DFT results

* monoclinic Rb₃TlV₂Cl₉ (space group #12): r²SCAN+U+rVV10 absolute value of the spin moment μS at the V site (SOC included) 2.10 μ_B